First-principles data

1. NiAgB₂Cl₈ [P-3m1]: r2SCAN spin polarization ratio near the Fermi energy -100 %, largest single-site spin moment (m_max) 0.945 μB
2. Na₃InCl₆ [R3], under 4 GPa pressure: HSE06 computed bandgap 5.43 eV